We ran r2SCAN+rVV10 on Bi3S4 (space group R-3m, #166) and found that its formation energy is -0.32 eV/atom.
We ran r2SCAN+rVV10 on Lu14ZrTe18 (space group P-1, #2) and found that its formation energy is -1.42 eV/atom.
We ran r2SCAN on Sc5Re2O12 (space group C2/m) and found that its formation energy is -3.07 eV/atom.
We ran HSE06 on La6Sc4Al5BO24 (space group I-4c2, #120) and found that its formation energy is -3.44 eV/atom.
We ran r2SCAN on Zr12O4N9 (space group R-3m, #166) and found that its formation energy is -2.20 eV/atom.
We ran r2SCAN+rVV10 on Cs4Na3CaSbTe3 (space group P2_1/m, #11) and found that its formation energy is -1.16 eV/atom.
When ScHfGe (space group P4/nmm, #129) is calculated with r2SCAN, the formation energy is -0.70 eV/atom.
When Rh3Pt4As8P6 (space group P21/c) is calculated with r2SCAN, the formation energy is -0.63 eV/atom.
When CoNiGe (space group P6_3/mmc, #194) is calculated with r2SCAN, the formation energy is -0.13 eV/atom.
We ran r2SCAN on Ba3As14 (space group R-3m, #166) and found that its formation energy is -0.42 eV/atom.
When Cs3LiSi4 (space group P6_3mc, #186) is calculated with r2SCAN, the formation energy is 0.05 eV/atom.
We ran r2SCAN+rVV10 on Zr2Ta2SnC3Sb (space group P3m1, #156) and found that its formation energy is -0.66 eV/atom.
We ran HSE06 on ScF3 (space group Pm-3m) and found that its formation energy is -4.20 eV/atom. When it is measured, the formation enthalpy is -389.4 kcal/mol (298 K).
We ran HSE06 on AlGeS (space group R-3m) and found that its formation energy is -0.65 eV/atom.
When LiThNH2 (space group P4/mmm, #123) is calculated with r2SCAN, the formation energy is -0.89 eV/atom.
When In3AlO6 (space group R3, #146) is calculated with r2SCAN, the formation energy is -2.16 eV/atom.
We ran r2SCAN+rVV10 on CrSCl (space group Pmmn, #59) and found that its formation energy is -1.30 eV/atom.
We ran r2SCAN+rVV10 on Pd3Tl3Bi4 (space group I-43d, #220) and found that its formation energy is -0.07 eV/atom.
We ran r2SCAN on YNb3O6 (space group R-3c) and found that its formation energy is -3.00 eV/atom.
We ran r2SCAN on Mo36N19 (space group Cm, #8) and found that its formation energy is -0.36 eV/atom.
We ran r2SCAN on Y3Ir3Al (space group Cmcm, #63) and found that its formation energy is -0.96 eV/atom.
When spinel CdIn2Se4 is calculated with r2SCAN+rVV10, the formation energy is -0.71 eV/atom.
We ran r2SCAN on Co16Al14SiB (space group Cm, #8) and found that its formation energy is -0.47 eV/atom.
We ran PBEsol on KNa2SbO4 (space group P2/c, #13) and found that its formation energy is -1.67 eV/atom.
We ran r2SCAN on La6Hf10SnSe6S20 (space group C2/m) and found that its formation energy is -1.93 eV/atom.
When Sc8Hf6N9 (space group R-3m, #166) is calculated with r2SCAN, the formation energy is -1.69 eV/atom.
We ran PBEsol on Ti3Bi (space group I4/mmm) and found that its formation energy is -0.12 eV/atom.
When InIrO4 (space group P2_1/c, #14) is calculated with r2SCAN, the formation energy is -1.22 eV/atom.
When GaAsO4 (space group C2/m, #12) is calculated with HSE06, the formation energy is -1.46 eV/atom. Experiment gives GaAsO4 (P3121) a formation enthalpy of -240.6 kcal/mol (298 K).
We ran r2SCAN on Ir3Si (space group I4/mcm, #140) and found that its formation energy is -0.40 eV/atom. Experimentally, it has a formation enthalpy of -0.398 eV/atom (298 K).
When Sr16Hf15TeO48 (space group P1) is calculated with r2SCAN0, the formation energy is -3.57 eV/atom.
When IrPd7Bi2Sb6 (space group P-3m1, #164) is calculated with r2SCAN, the formation energy is -0.35 eV/atom.